Calculated properties

Crystal & Case & Theory & Remark & log₁₀ of the second-order rate constant (cm³ molecule⁻¹ s⁻¹) in the infinite-pressure limit at 100 °C & log₁₀ of the second-order rate constant (cm³ molecule⁻¹ s⁻¹) in the infinite-pressure limit at 200 °C & log₁₀ of the second-order rate constant (cm³ molecule⁻¹ s⁻¹) in the infinite-pressure limit at 300 °C & log₁₀ of the second-order rate constant (cm³ molecule⁻¹ s⁻¹) in the infinite-pressure limit at 400 °C \\
\hline
the gas-phase protolysis SiH2Cl2 + HN(CH3)2 → SiHCl2N(CH3)2 + H2 & - & transition-state theory with Eckart tunneling on ωB97M-V//ωB97X-D3(BJ) & this method missed its lab check on rates & -30.1 & -27.0 & -24.9 & -23.3 \\
vapor-phase conversion of Zn(C$_2$H$_5$)$_2$ to Zn(CH$_3$CH(CH$_3$)O)(C$_2$H$_5$) by protonolysis with CH$_3$CH(CH$_3$)OH (byproduct C$_2$H$_6$) & - & transition-state theory with Eckart tunneling on ωB97M-V//ωB97X-D3(BJ) & this method missed its lab check on rates & -23.5 & -22.0 & -21.0 & -20.2 \\
the gas-phase abstraction MoO2F2 + SiH3 → MoO2F + SiH3F & - & transition-state theory with Eckart tunneling on PW6B95-D3(BJ)//ωB97X-D3(BJ) & not checked against measurements; a far lower saddle may exist; overstated, as the saddle lies below the reactants & -11.7 & -12.1 & -12.3 & -12.5 \\
gas-phase reaction SiCl(CH3)3 + Si(OH)3(Si(OH)3) → Si(CH3)3(Si(OH)3) + SiCl(OH)3 & second reactant: a molecular model of an oxygen vacancy, which is an Si-Si bond; surface modeled: silica & transition-state theory with Eckart tunneling on PW6B95-D3(BJ)//ωB97X-D3(BJ) & not checked against measurements; another of the model's groups binds in the highest saddle, which may lie too low & -44.2 & -38.5 & -34.7 & -32.0 \\
reaction of MoOCl$_4$ with CH$_3$OH to form MoO(CH$_3$O)Cl$_3$ and HCl in the gas phase & - & transition-state theory with Eckart tunneling on PBE0-D3(BJ)//ωB97X-D3(BJ) & the same calculation in ωB97M-V missed its lab check on rates & -14.7 & -14.6 & -14.5 & -14.3 \\
gas-phase protolysis RhCp(CO)2 + N2H4 → Rh(NH2NH)(CO)2 + CpH & - & transition-state theory with Eckart tunneling on PW6B95-D3(BJ)//ωB97X-D3(BJ) & the same calculation in ωB97M-V missed its lab check on rates & -33.1 & -29.1 & -26.6 & -24.7 \\
gas-phase reaction Al(CH3CH(CH3)O)(CH3)2 + Si(OCH3)(OSiH3)3 → Al(OSi(OSiH3)3)(CH3)2 + CH3CH(CH3)OCH3 & second reactant: a molecular model of a methoxy group; surface modeled: silica & transition-state theory with Eckart tunneling on ωB97M-V//ωB97X-D3(BJ) & not checked against measurements & -35.3 & -31.6 & -29.2 & -27.4 \\
the gas-phase ligand exchange TiI4 + Al(N(CH3)2)3 → Ti(N(CH3)2)I3 + Al(N(CH3)2)2I & - & transition-state theory with Eckart tunneling on ωB97M-V//ωB97X-D3(BJ) & not checked against measurements; part of the path wasn't followed, so the barrier may be higher; overstated, as the saddle lies below the reactants & -13.6 & -14.1 & -14.3 & -14.5 \\
gas-phase reaction NH3 + cyclo[OSiH2OSiH2] → NH2SiH2OSiH2OH & second reactant: a molecular model of a siloxane ring of two Si; surface modeled: silica & transition-state theory with Eckart tunneling on PW6B95-D3(BJ)//ωB97X-D3(BJ) & not checked against measurements & -19.1 & -17.8 & -16.9 & -16.2 \\
gas-phase abstraction Ni(tmeda)Cl2 + CH3 → Ni(CH3N(CH2)CH2CH2N(CH3)CH3)Cl2 + CH4 & tmeda: tetramethylethylenediamine & transition-state theory with Eckart tunneling on PBE0-D3(BJ)//ωB97X-D3(BJ) & not checked against measurements; spin-contaminated & -26.4 & -24.0 & -22.3 & -21.1 \\
gas-phase oxidative addition Ru(CH3)Cp(CO) + SiH2Cl2 → Ru(SiH2Cl)(CH3)CpCl(CO) & - & transition-state theory with Eckart tunneling on PBE0-D3(BJ)//ωB97X-D3(BJ) & the same calculation in ωB97M-V missed its lab check on rates; part of the path wasn't followed, so the barrier may be higher; overstated, as the saddle lies below the reactants; may be far slower at low pressure; the pair may be trapped as a complex & -9.8 & -10.8 & -11.7 & -12.3 \\
the gas-phase protolysis AlF3 + HCOOH → Al(HCOO)F2 + HF & - & transition-state theory with Eckart tunneling on CCSD(T)//ωB97X-D3(BJ) & the same calculation in ωB97M-V missed its lab check on rates; overstated, as the saddle lies below the reactants; the pair may be trapped as a complex & -9.4 & -9.7 & -10.2 & -10.7 \\